DFT results

When an O atom (neighbours Ga at 1.90 Å (which has 4 O), Ga at 1.97 Å (4 O), Zn at 2.09 Å (4 O), In at 2.36 Å (5 O)) in low-density amorphous InGaZnO4 (5.53 g/cm³) (non-defective cell, melt-quench realization 8, spectrum broadened by 1 eV, photon energies calibrated using the experimental ZnO peak) is calculated with r2SCAN with half a core hole (remark: such values missed their lab check; a learned potential made the glass), the onset of the O K-edge absorption (where the cross-section reaches 0.25 Mb) is 532.90 eV, the centroid of the O K-edge absorption (over 528 to 548 eV) is 538.89 eV, the peak energy of the O K-edge absorption (1st of 2 peaks) is 535.1 eV and the peak energy of the O K-edge absorption (2nd of 2 peaks) is 542.0 eV.